Cu₅Sb₄Te₅(100) surface (space group Imm2, No. 44) by r²SCAN -> E_ads(F) from r2SCAN -0.36 eV
FeAuB (space group Cmcm), (010) surface by r²SCAN -> E_ads(F) from r2SCAN 0.48 eV
Fe2CoAu (space group P4/nmm), (001) surface, slab: large by r²SCAN -> E_ads(F) from r2SCAN 0.57 eV
Ni₂PtTe₂(001) surface (space group P2₁/m, No. 11), slab: large by r²SCAN -> E_ads(F) from r2SCAN 0.74 eV